Calculated properties

DFT (r2SCAN) predicts that the (331) AuMgPd₂ surface (Fm-3m) (remark: perhaps lowered by a distortion) has a surface energy σ of 1.33 J/m².
DFT (r2SCAN) predicts that the (110) BaCu₉Sn₄ surface (I4/mcm) has a work function of 3.10 eV.